Computed values

compound & space group & case & functional & remark & result & lab value \\
\hline
HgS$_{6}$Zn$_{5}$ & No. 1 & on the lattice of Zn5HgSe6 & r²SCAN & - & average nearest-neighbor distance 2.359 Å; mean distance between the S site and its first-shell neighbors 2.409 Å & - \\
In$_{3}$Ti$_{2}$ & No. 83 & - & MACE-MPA-0 (machine-learned potential) & - & bulk elastic modulus 88 GPa & - \\
kyanite (Al$_{2}$O$_{5}$Si) & - & +2% biaxial strain in the (001) plane, other dimensions held & GGA-PBEsol & doubtful: a label or description may not fit the structure that was computed & calculated energy gap 5.17 eV & unstrained Al2O5Si (kyanite, P-1): band gap 9.4 eV (300 K, normal-incidence specular reflectance) \\
cesium manganese chloride & No. 221 & - & PBEsol+U & - & highest spin magnetic moment among all atomic sites 4.624 Bohr magnetons & - \\
Ba4TiSn2RuO12 & R-3m & - & BEEF-vdW & - & net spin moment 0.10 Bohr magnetons per atom & - \\
AuCClSe & No. 63 & -0.5% biaxial strain in the (010) plane & LDA & - & calculated energy gap 1.84 eV & - \\
bismuth oxytelluride & No. 139 & +0.8% biaxial strain in the (100) plane & GGA-PBEsol & - & DOS within ~0.2 eV of E$_{F}$ 0.058 states/eV per atom; strain energy per atom 0.750 meV per atom; half-trace of the in-plane stress tensor (compression negative) 0.914 GPa & - \\
Au$_{3}$Y$_{4}$Zn & No. 123 & -2% biaxial strain in the (001) plane & r2SCAN+SOC & doubtful & strain energy per atom 7.405 meV per atom & - \\